According to r2SCAN, Sn7Sb (I-42m) (remark: without LO-TO splitting) has a highest zone-center phonon of 131 cm⁻¹.